Calculated properties

InGaZnO$_4$ with an amorphous structure, O atom (bonded to 2 In, 1 Ga and 1 Zn; 3.21 Å from the defect) at an O vacancy (charge 0; the missing O was bonded to 1 In, 1 Ga and 1 Zn; nearest metals In at 1.8 Å, Zn at 1.9 Å, Ga at 2.3 Å, In at 2.9 Å and In at 3.5 Å) by LAK on r2SCAN geometries (remark: such values missed their lab check; a learned potential made the glass) -> ¹⁷O quadrupole coupling constant (C_Q) -2.55 MHz